crystal & space group & case & theory & remark & result \\
\hline
amorphous multicomponent oxide with In, Ga and Zn cations in a mole ratio of 5:1:3 & - & O atom (bonded to 2 In and 2 Zn; to 3 In and 2 Zn without the defect; 3.06 Å from the defect) at an O vacancy (charge 0; the missing O was bonded to 2 In, 1 Ga and 1 Zn; nearest metals Ga at 1.7 Å, Zn at 1.7 Å, In at 2.5 Å, In at 3.0 Å and Ga at 3.5 Å) & LAK on r²SCAN geometries & such values missed their lab check; a learned potential made the glass & ¹⁷O quadrupole coupling constant (C_Q) 2.20 MHz \\
amorphous Si2N2O with 1.7 NH2, 3.4 OH and 3.4 NH per nm² & - & band of the Si-N stretch of NH2 bonded to Si (mixed with the motion of the slab's own bonds; antisymmetric Si-N stretch of NH bonded to two Si; 3 modes per cell), 1.2 nm² cell & rev-vdW-DF2 & such values missed their lab check in r2SCAN+rVV10; one small patch, and a learned potential made the glass & harmonic band position averaged over modes with intensities as weights 857 cm^-1 \\
hydroxylated α-Al2O3(0001), with 5.1 terminal OH and 5.1 bridging OH per nm² & - & reaction O-H* + SiMe3(NMe2) → O-SiMe3* + HNMe2 (first ligand exchange), 1.37 nm² cell & RPBE//r²SCAN+rVV10 & not checked against measurements & energy of adsorption before reaction, with negative values for bound states -0.03 eV; overall reaction energy, from separated reactants to separated products -0.55 eV; reaction energy to the adsorbed product state, referenced to the separated reactants, before desorption -0.51 eV; product desorption energy -0.05 eV \\
monoclinic hafnium oxide & P2$_1$/c & oxygen-site tellurium ($\mathrm{Te_{O}}$), on O bonded to 3 Hf at 2.08 Å on average, magnetization 0 μB per cell at charge 0 and 1 μB per cell at charge -1 & r²SCAN & the host also self-traps holes; such values missed their lab check & photoluminescence linewidth at 0 K for recombination of a valence-band hole with the defect in charge state -1 0.48 eV \\
Ga-doped wurtzite Zn$_{0.67}$Mg$_{0.33}$O with Ga on 12.5% of cation sites and charge-compensating vacancies on 6.25% of cation sites & - & fully relaxed Zn$_{23}$Mg$_{16}$Ga$_6$O$_{48}$ supercell, one special quasi-random structure & r²SCAN+rVV10 & not checked against measurements & thickness-extensional coupling factor squared, k_t² 21.7 % \\
Si-site Al at the (131) twin boundary in the C54 phase of TiSi$_2$ & - & areal solute density 1/0.73 nm⁻², indices referred to a cell with a < b < c & RPBE & not checked against measurements & lowest segregation energy, referenced to a substitutional site in bulk TiSi$_2$ (negative values favour segregation) -0.21 eV \\
rhombohedral InGaZnO$_4$ (R3m) with Ti substituting for 11.1% of the In (1.4×10²¹ dopants per cm³) & - & crystalline, separate Ga and Zn layers, periodic dopants (q = 0), undoped r2SCAN cell, w/o SOC & LAK on r²SCAN geometries & not checked against measurements; its carriers are neither clearly free nor bound & root-mean-square matrix element for electron scattering by dopants, multiplied by the cell volume, at wavevector transfer 0.73 Å⁻¹ and 1.51 eV from the band edge 46 eV Å³ \\
reaction MoI4(g) + 3 SiH4(g) → MoSi2(s) + SiI4(g) + 6 H2(g) & - & - & CCSD(T) with measured sublimation enthalpies and rev-vdW-DF2's formation energy of the solid & - & 298 K reaction enthalpy -4.49 eV \\
V_O defect in the interface region of a-Al$_2$O$_3$ on a-InGaZnO$_4$ & - & z = 0.7 Å into a-InGaZnO$_4$ (z = 0 at interface 2), bonding neighbors: 1 Al, 1 Ga, 1 In & r²SCAN & one site in one model; not converged with the cell's size; a lower structure may be missing; the same calculation in HSE06 missed its lab check & spacing of the (q/q−1) and (q+1/q) charge transition levels, U_eff = ε(q/q−1) − ε(q+1/q), at q = +1 -2.18 eV \\
clean Ru(0001) & - & (cyclopentadienyl)tris(dimethylamido)hafnium adsorbed on a full inhibitor layer of aniline (bound by aniline → C6H6N* + ½ H2; 1.9 per nm²), cell footprint 1.57 nm², gas pressure set to 10 Pa & transition-state theory on optB88-vdW//r²SCAN+rVV10 & not checked against measurements; with estimated vibrations & log10 θ$_{mol}$,eq (fractional, non-reactive) at 250 °C -4.2 \\
indium gallium zinc oxide & R3m & oxygen-site phosphorus ($\mathrm{P_{O}}$), ordered model, O site with 3 Ga and 1 Zn neighbors, q = -1, defect density 1e20 cm⁻³, without phonon-carrier scattering & r²SCAN + T-matrix and Boltzmann transport & this method missed its lab check on dopants that give free carriers; the defect's scattering is probably a little low; the real, disordered material conducts heat much less well & mean inverse phonon lifetime at 0.5 THz from defect-induced force-constant changes alone 0.092 ns⁻¹; mean inverse phonon lifetime at 1 THz from defect-induced force-constant changes alone 2.2 ns⁻¹; mean inverse phonon lifetime at 1.5 THz from defect-induced force-constant changes alone 27 ns⁻¹; mean inverse phonon lifetime at 2 THz from defect-induced force-constant changes alone 190 ns⁻¹; mean inverse phonon lifetime at 3 THz from defect-induced force-constant changes alone 84 ns⁻¹; mean inverse phonon lifetime at 4 THz from defect-induced force-constant changes alone 78 ns⁻¹ \\
TiO$_2$:Be,W (rutile, 1 Be_Ti + 1 W_Ti in 8 f.u.) & - & most stable configuration found, cell and ions fully relaxed, P1 symmetry, ideal rutile axes (a ≤ b) & PBEsol & not checked against measurements; the rutile cell is partly reconstructed; undoped rutile TiO2 comes out much too soft; includes local shifts around the defects & mean Ti polar displacement along the a axis 0.058 Å; avg. Ti polar shift ∥ b 0.008 Å; mean Ti polar displacement ⟨u$_c$⟩ 0.084 Å \\